First-principles data

1. zinc-blende silicon carbide, H–H defect pair (H_i–H_i), energetically preferred configuration in each charge state: HSE06 hybrid DFT (remark: not checked against measurements) change in defect formation energy at -1.5% volumetric strain under hydrostatic deformation, charge state 0 178 meV, change in defect formation energy at +1.5% volumetric strain under hydrostatic deformation, charge state 0 -179 meV, E_f(ε) − E_f(0) for charge state q = 0, biaxial strain ε = -2% in the (001) plane, most favorable orientation 270 meV, E_f(ε) − E_f(0) for charge state q = 0, biaxial strain ε = +2% in the (001) plane, most favorable orientation -332 meV, ΔE_form (-1% strain, uniaxial stress ∥ [110], q = 0, most stable orientation) 47 meV, ΔE_form (+1% strain, uniaxial stress ∥ [110], q = 0, most stable orientation) -133 meV
2. an isolated pair of neutral Mn and Cd atoms, lowest electronic state found, positive if the Cd end is positive: scalar-relativistic r2SCAN electric dipole moment μ(r = 0.7 Å) 0.44 D, electric dipole moment μ(r = 0.8 Å) 0.74 D, electric dipole moment μ(r = 0.9 Å) 0.85 D, electric dipole moment μ(r = 1 Å) 0.66 D, electric dipole moment μ(r = 1.1 Å) -2.70 D, electric dipole moment μ(r = 1.2 Å) -0.57 D
3. a-In–Ga–Zn–O with cation ratio In:Ga:Zn = 1:2:1, O atom (neighbours Ga at 1.86 Å (which has 4 O), Zn at 1.99 Å (4 O), In at 2.24 Å (5 O)), defect-free, melt-quenched sample 3: r2SCAN ΔSCF (remark: not checked against measurements; a learned potential made the glass) O 1s chemical shift in binding energy, referenced to the average of all O sites in the defect-free film 0.08 eV
4. reaction Sc(acac)3* + H* → Sc(acac)2* + Hacac* on Al/Sc-terminated Al3Sc(111), Hacac: acetylacetone (enol), acac: acetylacetonate: rev-vdW-DF2 (remark: this method missed its lab check; DFT didn't follow the whole path) activation energy relative to the separately adsorbed reactants 2.01 eV
5. O vacancy near the monoclinic-HfO2(001)/amorphous-SiO2 interface, mixed Hf/Si coordination (1 Hf, 1 Si), 0.6 Å inside a-SiO2 from interface 1: HISS (remark: one site in one model; a metastable level in HSE06; the same calculation in HSE06 missed its lab check) height of the +2/+1 charge-state transition level above the valence band maximum of monoclinic HfO2 5.56 eV, height of the +1/0 charge-state transition level above the valence band maximum of monoclinic HfO2 4.01 eV
6. abstraction reaction RhCl3 + CH3 → RhCl2 + CH3Cl in the gas phase: PW6B95-D3(BJ)//ωB97X-D3(BJ) (remark: the same calculation in ωB97M-V missed its lab check on transition metals' reaction enthalpies; a ground state's spin is unsure) ΔH_rxn at 298 K -157.2 kJ mol⁻¹
7. amorphous InGaZnO4 of low density (4.75 g/cm³), Zn atom (with a share of the trapped electrons; neighbours O at 2.00, 2.00 and 2.40 Å; nearest metal In at 2.61 Å; 3.88 Å from the defect) at interstitial H (charge -1; as a hydroxyl; nearest metals Zn at 2.3 Å, Ga at 2.3 Å, In at 2.6 Å, In at 2.8 Å and In at 2.8 Å): HSE06 on r2SCAN geometries (remark: such values missed their lab check; a learned potential made the glass; it may ionize in a larger cell; metals trap two of the electrons, and in HSE06 such forms are almost never as stable as charge +1; includes a lasting rearrangement of the glass) ⁶⁷Zn C_Q 30.2 MHz, quadrupole asymmetry parameter η 0.50
8. added hydrogen atom in amorphous Mo2C, highest transition state along the easiest infinite diffusion path in a single cell, Mo neighbor distances 1.74/1.77/1.77 Å, no ZPVE: RPBE on rescaled r2SCAN geometries (remark: not checked against measurements; for H in metallic glasses such barriers are mostly above the measured ones; a learned potential made the glass) activation energy for permeation per atom relative to H2 gas 0.75 eV, diffusion activation energy E_D 0.78 eV
9. α-cristobalite SiO2(101) with 4.9 single silanols per nm², band of the O-H stretch of hydrogen-bonded OH bonded to Si (one mode per cell) at the reacting site after the step O-H* + InMe3 → O-InMe2* + CH4, 1.6 nm² cell: DFT (PBEsol) (remark: not checked against measurements; the product may have lower forms; rough, from few k-points) IR intensity per cell summed over both in-plane directions 1400 km/mol
10. extra O atom at an interstitial site in an Ru(0001)/a-Al2O3/Ru(0001) sandwich, interface #1, 1.4 Å from the electrode's outermost atomic layer, 10.5×10¹³/cm²: HSE06 hybrid DFT (remark: one site in one model; run without spin) number of electrons the electrode gains from the defect, from Bader analysis -1.03, Bader partial charge of O -1.34 e
11. (2×2) phase of fcc-site O on Ir(111) at 1/4 ML coverage, Ru atom (bonded to H and 10 C) of intact adsorbed RuCp2, 0.98 nm⁻² coverage: r2SCAN on r2SCAN+rVV10 geometries (remark: partly dissociated, with a bond stretched by over 18%) initial-state Bader charge of Ru (no core hole) 0.65 e, Bader charge on Ru in the core-hole state, including the charge of the hole 0.36 e, extra electrons in the adsorbate's Bader volumes with the core hole relative to the ground state (overestimate of charge transfer) 0.70
12. amorphous AlN, reaction Al-N + HCl → Al-Cl + H-N of one molecule with one Al-N bond, at one 1.92 Å bond picked as typical, with the attacked Al bonded to 4 N, and the leaving N to 4 Al at angles of 102°, 106° and 124° to the bond: r2SCAN+rVV10 (remark: a learned potential made the glass; other bonds change too; the molecule falls apart with no barrier) ΔE_ZPE for the reaction (starting from the free gas and the empty glass) 0.21 eV